Simulation summary

With SevenNet-0 (machine-learned potential), we obtain for Mn6CdGaC2 (space group P4/mmm) a C44 of 26.95 GPa.